First-principles data

- oxygen vacancy (V_O) in amorphous indium silicon oxide with In:Si = 5:1, mean over sites: HSE06 (relaxed in HSE06) (remark: a learned potential made the glass; not checked against measurements) Ea,min (single vacancy hop, q = +2) 0.71 eV
- interstitial H in a non-crystalline Al-Sn-Zn mixed oxide (Al:Sn:Zn = 1:2:4 by moles of metal), mean over sites: HSE06 (relaxed in HSE06) (remark: a learned potential made the glass; not checked against measurements; in r2SCAN it would probably ionise first at some sites) minimum single-hop migration barrier of H among metal sites, q = -1 0.73 eV
- oxygen vacancy (V_O) in amorphous indium yttrium oxide with In:Y = 5:1, mean over 3 sites with 4 In around the O site: hybrid DFT (HSE06) (remark: a learned potential made the glass; not checked against measurements) Ea,min (single vacancy hop, q = +2) 0.55 eV